We ran HSE06 on platinum on the titanium site (PtTi) in rutile titanium dioxide (remark: spin-orbit coupling matters here, and is left out; less sure for a partly filled d or f shell; the host's gap is unsure) and found that its transition level above valence band (+2/+1) is 0.44 eV, its transition level below conduction band (+2/+1) is 2.96 eV, its transition level above valence band (+1/0) is 0.68 eV and its transition level below conduction band (+1/0) is 2.73 eV.
When Be interstitial in hydrogenated amorphous silicon carbonitride (a-SiCN:H, 39 at.% H) (mean over the most stable site of each cell) is calculated with r²SCAN+rVV10 on r²SCAN geometries (remark: not checked against measurements; the glass is a bond-switching model), the transition level above valence band (+2/0) is 0.91 eV.
When titanium on the zinc site (TiZn) in zinc-blende ZnSe (F-43m, #216) is calculated with DD-RSH-CAM (remark: less sure for a partly filled d or f shell; a charge may not be stable; this method missed its lab check), the transition level above valence band (+2/+1) is 0.30 eV and the transition level below conduction band (+2/+1) is 2.79 eV.
We ran r²SCAN+rVV10 on a vacancy of Cl in free-standing monolayer ZrNCl (β) (remark: a shallow level, mostly set by the cell's size; depends on the cell's size; such values missed their lab check) and found that its transition level above valence band (+1/0) is 1.85 eV, its transition level below conduction band (+1/0) is 0.34 eV and its transition level relative to the vacuum level (+1/0) is -5.10 eV.
We ran DD-RSH-CAM on interstitial aluminum (Al(i)) in ferroelectric lithium tantalate (remark: a lower state may be missing; the guest may have taken a host atom's site; this method missed its lab check) and found that its transition level above valence band (+3/+2) is 5.82 eV and its transition level below conduction band (+3/+2) is 0.80 eV.
When erbium on the hafnium site (ErHf) in ferroelectric orthorhombic hafnium oxide is calculated with HSE06 (remark: the host's gap may be too narrow; not checked against measurements; 4f levels left out), the transition level above valence band (+1/-1) is 0.75 eV and the transition level below conduction band (+1/-1) is 5.33 eV.
We ran HISS on carbon on the oxygen site (CO) in α-quartz silica (P3221, #154) (total magnetization (μB): 0 for q = +2, 1 for q = +1) (remark: one charge is never the lowest (negative U); this method missed its lab check) and found that its transition level above valence band (+2/+1) is 2.83 eV and its transition level below conduction band (+2/+1) is 6.15 eV.
When ruthenium on the gallium site (RuGa) in ordered Ga0.125Al0.875N (Cm, #8) (atomically ordered alloy) is calculated with HSE06 (remark: less sure for a partly filled d or f shell; the host's gap may be too narrow), the transition level above valence band (+2/+1) is 0.79 eV, the transition level below conduction band (+2/+1) is 4.44 eV, the transition level above valence band (+1/0) is 2.76 eV, the transition level below conduction band (+1/0) is 2.47 eV, the transition level above valence band (0/-1) is 3.44 eV and the transition level below conduction band (0/-1) is 1.79 eV.
When interstitial arsenic (As(i)) in tetragonal barium titanate is calculated with G0W0 from r²SCAN + r²SCAN relaxation energies (remark: the perfect host is probably unstable at 0 K; a lower state may be missing; an unsure finite-size correction; a charge may not be stable; the host's gap is unsure; not converged with the cell's size; not checked against measurements), the transition level above valence band (+5/+4) is 1.00 eV.
We ran r2SCAN on low-density amorphous InGaZnO4 (mass density 5.24 g/cm³) containing an O_i defect (site with a peroxide configuration at q = 0, O–Ga = 1.93 Å and O–In = 2.28 Å on one O, O–Zn = 1.96 Å and O–In = 2.22 Å on the other) (remark: a learned potential made the glass; not checked against measurements, and a related check on crystals missed; one site in one model) and found that its transition level above valence band (0/-2) is 0.57 eV.
When interstitial carbon (C(i)) in α-arsenic telluride (C2/m, #12) is calculated with DD-RSH-CAM (remark: a charge may not be stable; a lower state may be missing; spin-orbit coupling matters here, and is left out; this method missed its lab check), the transition level above valence band (+4/+2) is 0.01 eV, the transition level below conduction band (+4/+2) is 0.60 eV, the transition level above valence band (+2/+1) is 0.15 eV and the transition level below conduction band (+2/+1) is 0.45 eV.
We ran r²SCAN+rVV10 on an adatom of Ti on free-standing monolayer GaS (remark: the same atoms are lower as another defect; an unsure charge correction; such values missed their lab check) and found that its transition level above valence band (-1/-2) is 3.00 eV, its transition level below conduction band (-1/-2) is -0.19 eV and its transition level relative to the vacuum level (-1/-2) is -3.50 eV.
When zirconium on the cadmium site (ZrCd) in hexagonal cadmium selenide is calculated with DD-RSH-CAM (remark: spin-orbit coupling matters here, and is left out; less sure for a partly filled d or f shell), the transition level above valence band (+2/+1) is 1.70 eV and the transition level below conduction band (+2/+1) is 0.41 eV.
We ran G0W0 from r²SCAN + r²SCAN relaxation energies on titanium on the aluminum site (TiAl) in zinc-blende aluminum phosphide (remark: less sure for a partly filled d or f shell; not converged with the cell's size; not checked against measurements) and found that its transition level above valence band (+1/0) is 1.51 eV.
We ran rev-vdW-DF2 on Cl_Se point defect in suspended monolayer 2H-WSe2 (remark: such values missed their lab check) and found that its transition level above valence band (+1/0) is 1.09 eV, its transition level below conduction band (+1/0) is 0.50 eV, its transition level relative to the vacuum level (+1/0) is -4.22 eV, its transition level above valence band (0/-1) is 1.52 eV, its transition level below conduction band (0/-1) is 0.08 eV and its transition level relative to the vacuum level (0/-1) is -3.79 eV.
We ran r2SCAN on nitrogen on the oxygen site (NO) in rhombohedral lanthanum aluminate (R-3c, #167) (global-minimum configuration found for each charge state) (remark: not checked against measurements) and found that its transition level above valence band (0/-1) is 1.26 eV.
When Sb_Sn point defect in suspended monolayer 1T-SnSe2 is calculated with HSE06 (remark: such values missed their lab check), the transition level above valence band (+1/0) is 0.70 eV, the transition level below conduction band (+1/0) is 0.82 eV, the transition level relative to the vacuum level (+1/0) is -5.88 eV, the transition level above valence band (0/-1) is 1.23 eV, the transition level below conduction band (0/-1) is 0.29 eV and the transition level relative to the vacuum level (0/-1) is -5.35 eV.
We ran HSE06 on Cu on Si's site in diamond cubic Si (Fd-3m) (in its lowest form at each charge) (remark: the spin is unsure) and found that its transition level above valence band (+1/0) is 0.16 eV, its pressure coefficient of the transition level's height above the valence band (+1/0) is -2 meV/GPa and its pressure coefficient of the transition level's depth below the conduction band (+1/0) is -16 meV/GPa. When Si (Fd-3m) is measured, the defect level above the valence band is 0.22 eV (for Cu, donor, substitutional).
We ran r2SCAN on nitrogen on the oxygen site (NO) in theta-alumina (global-minimum configuration found for each charge state) (remark: not checked against measurements) and found that its transition level above valence band (+1/0) is 0.27 eV, its pressure coefficient of the transition level's height above the valence band (+1/0) is -8 meV/GPa and its pressure coefficient of the transition level's depth below the conduction band (+1/0) is 53 meV/GPa.
We ran HSE06 on interstitial magnesium (Mg(i)) in ferroelectric lithium niobate (R3c, #161) (remark: a lower state may be missing; the host's gap is unsure; the guest may have taken a host atom's site; this method missed its lab check) and found that its transition level above valence band (+2/+1) is 4.60 eV and its transition level below conduction band (+2/+1) is 0.63 eV.
We ran r²SCAN with HSE06 band edges on carbon on the oxygen site (CO) in ordered Hf0.5Zr0.5O2 (P21, #4) (ordered alloy, lattice site 2a, coordination shell Zr ×2, Hf ×2, O ×4 at avg. 2.38 Å) (remark: the host's gap may be too narrow) and found that its transition level above valence band (+4/+3) is 2.66 eV, its transition level below conduction band (+4/+3) is 3.04 eV, its transition level above valence band (+3/+1) is 2.79 eV, its transition level below conduction band (+3/+1) is 2.92 eV, its transition level above valence band (-1/-2) is 2.96 eV and its transition level below conduction band (-1/-2) is 2.75 eV.
When antimony on the gallium site (SbGa) in wurtzite gallium nitride (P63mc, #186) is calculated with r²SCAN with HSE06 band edges (remark: the host's gap may be too narrow), the transition level above valence band (+2/+1) is 2.47 eV, the transition level below conduction band (+2/+1) is 0.75 eV, the transition level above valence band (+1/0) is 2.79 eV and the transition level below conduction band (+1/0) is 0.42 eV.
When erbium on the molybdenum site (ErMo) in 2H-molybdenum disulfide is calculated with r²SCAN+rVV10 with HSE06 band edges (remark: a charge may not be stable; an unsure finite-size correction; this method missed its lab check; 4f levels left out), the transition level above valence band (-2/-3) is 1.42 eV and the transition level below conduction band (-2/-3) is 0.06 eV.
When an extra Ru atom in amorphous Si2N2O (mean over cells' lowest sites) is calculated with r²SCAN+rVV10 on r²SCAN geometries (remark: not checked against measurements; a learned potential made the glass; the guest binds to a flaw of the glass in some cells; inside a band), the transition level above valence band (+3/+2) is -1.03 eV.